Calculated properties

Formula; Symmetry; Case; Functional; Remark; Computed band gap [eV]
MnVRh2; No. 123; -; PBEsol; not the ground state; 0.0
NbCo2B4; No. 71; lattice fixed to that of CrCo2B4; HISS; -; 0.0